Calculated properties

PET-MAD-S 1.6 (machine-learned potential) run on Al5SbP2As2 [P1] finished: volume = 23 Å³/atom
DFT-PBEsol run on CsAlO2 [I41/amd], Ge substituting for Al, under -1% of biaxial strain in the (001) plane, 1 in 8 (remark: doubtful: a missing or small moment may come from starting with too little spin, or none) finished: computed widest gap near the Fermi level = 3.397 eV, computed gap between filled and empty levels = 0.000 eV
PBE+D3(BJ) run on WMoS₃Te [P3m1], neutral S on the Mo site, 24-atom supercell finished: mean outward shift of the defect site's first shell of neighbours = 0.042 Å, largest shift of a host atom = 0.136 Å
AM05 run on InScO₃ (100) [C2/m], 11.5 Å thick film (remark: doubtful: it includes the strain energy of another functional's geometry) finished: surface energy = 0.9 J/m2
HSE06@PBE run on WMoTe4 [Pmmn], sheet, 2 layers finished: electron affinity = 3.4 eV
DFT-PBEsol run on ScNi2 [Fd-3m], Al substituting for Ni, 1 in 16 finished: substitution energy = -0.4 eV
MACE-MPA-0 (machine-learned potential) run on Cu₅Al (001) [P2/m], 19.0 Å thick film finished: surface energy = 1.3 J/m2
DFT-PBE run on InGa₂AlAs₄ (112̄0) [R3m], 6.2 Å thick film finished: electron affinity = 4.7 eV
MACE-MPA-0+D3(BJ) (machine-learned potential) run on Li₃Ga₂AlO₆ (010) [C2/m], 4.3 Å thick film finished: surface energy = 2.1 J/m2
DFT-HSE06 run on SiCO4, (010) film, about 8 Å thick (on the ordered crystal's own axes) finished: computed band gap = 7.6 eV
rev-vdW-DF2 run on ε-GaTe [P6̄m2], two-dimensional (2D) nanosheet, 1 ML finished: ionization potential = 5.5 eV [expt.: GaTe (C2/m): ionisation energy = 4.95 eV]
PET-OMat-S (machine-learned potential) run on monoclinic NiTi, neutral missing Ti atom, 24-atom supercell at -1.5% equibiaxial strain parallel to (010), Ti-rich growth conditions finished: formation energy = 2.7 eV
DFT-PBEsol run on Th₂Cu (101) [I4/mcm], 4.4 Å thick film finished: work function = 3.3 eV
DFT-PBE run on Sn₂CGe [P4̄m2], substitutional P impurity at the Ge site, 1-in-8 replacement finished: lattice constant a = 3.966 Å, lattice constant c = 5.720 Å, mean distance from the doped site to its 4 nearest neighbours = 2.584 Å, change in volume per atom = -0.405 %
WC run on Ba₂FeNbO₆ [P4/mmm] (remark: not the ground state) finished: density of states within about 0.4 eV of the Fermi level = 0.210 states/eV per atom, spin polarisation near the Fermi level = -39.91 %, largest spin moment on one atom = 3.614 μB
PET-OMAD-S+D3(BJ) (machine-learned potential) run on Hf₂ZrS₆ [C2/m] finished: lowest optical phonon at the zone centre (negative if imaginary) = 58.87 cm⁻¹
rVV10 run on Sn₂Ge₂TeS₅ [P2₁] finished: volume = 27 Å³/atom
PBE0@PBE run on Hf₂ZrSe₆ [C2/m], two-dimensional (2D) nanosheet, 2L finished: computed smallest direct gap = 2.051 eV
r2SCAN+D3(BJ) run on BiSbSeTe2 [P2/m], sheet, 2 layers finished: cleavage energy = 0.3 J/m2
DFT (LDA) run on FeVTe₄ [P6̄m2] finished: density of states within about 0.4 eV of the Fermi level = 0.625 states/eV per atom, spin polarisation near the Fermi level = -19.22 %, largest spin moment on one atom = 2.196 μB
PET-OMat-S (machine-learned potential) run on In₃AsSb₂ [Cmc2₁] finished: volume = 28 Å³/atom
DFT-PBE run on Hf₃SeS₄Te, two-dimensional (2D) nanosheet finished: ionization potential = 5.7 eV
DFT-PBE run on NbMoS₂Se₂ [P3m1], neutral S on the Nb site, -0.8% biaxial strain in the (0001) plane, 24-atom supercell finished: density of states within about 0.4 eV of the Fermi level = 0.170 states/eV per atom
PBE+D2 run on In₂GaAl₂P₂As₃ [Pm] (remark: doubtful: it includes the strain energy of another functional's geometry) finished: formation energy = -0.3 eV/atom
DFT (LDA) run on Ga₆NP₂As₃ [Cm], neutral P on the As site (site 1 of 3), 36-atom supercell finished: computed gap between filled and empty levels = 0.000 eV
PET-OMat-S+D3(BJ) (machine-learned potential) run on Bi₄Se₃S₂Te [Cm] finished: volume = 28 Å³/atom
DFT-PBEsol run on InGaN₂ (010) [R3̄m], 4.8 Å thick film (remark: doubtful: it includes the strain energy of another functional's geometry) finished: surface energy = 1.9 J/m2
MACE-MPA-0 (machine-learned potential) run on HfAl [P4/mmm], neutral missing Al atom, Al-rich limit, 32-atom supercell finished: formation energy = 2.5 eV
DFT (LDA) run on TiSi2, (010) film, about 8 Å thick finished: density of states within about 0.2 eV of the Fermi level = 0.539 states/eV per atom
DFT-HSE06 run on Sn3H, sheet, with Cl for the outermost H (remark: doubtful: the step to a band edge, which was taken from another method's bands, may not hold here) finished: work function = 6.6 eV
DFT-PBEsol run on Cd2SeTe [P3m1], (11-20) surface, 11.1 Å film finished: surface energy = 0.2 J/m2
HSE06@PBE run on Ga2SeS [P3m1], sheet, 3 layers finished: computed band gap = 2.3 eV